r²SCAN+rVV10 predicts that a free-standing (-111) film of 5 cation layers cut from monoclinic (P21/c) ZrO2 (with 2 H2O taken up on each face per 44 Å² cell) (remark: not checked against measurements) has a surface stress along the cell's 6.76 Å edge (positive if tensile) of 1.73 N/m, a surface stress perpendicular to the cell's 6.76 Å edge (positive if tensile) of 2.13 N/m and a magnitude of the shear surface stress along the cell's 6.76 Å edge of 0.62 N/m.